Simulation summary

- low-density amorphous InGaZnO4 (5.53 g/cm³), In atom (neighbours O at 2.03, 2.05, 2.22, 2.26, 2.27 and 2.60 Å; nearest metal Zn at 3.13 Å; 4.59 Å from the defect) at an O vacancy holding one H (charge 0; as H on metal; the missing O was bonded to 2 In and 1 Ga; nearest metals In at 1.7 Å, In at 2.1 Å, Ga at 2.9 Å, Zn at 3.0 Å and Ga at 3.1 Å): LAK on r²SCAN geometries (remark: not checked against measurements; a learned potential made the glass; it may ionize in a larger cell; the isotropic part lacks core polarization; this form is never the stable one in HSE06) isotropic part of the ¹¹⁵In hyperfine tensor 67.0 MHz, principal hyperfine parameter A_ii of ¹¹⁵In (smallest in magnitude) 66.1 MHz, ¹¹⁵In hyperfine interaction along the principal axis of second-strongest coupling 66.6 MHz, ¹¹⁵In hyperfine interaction along the principal axis of strongest coupling 68.3 MHz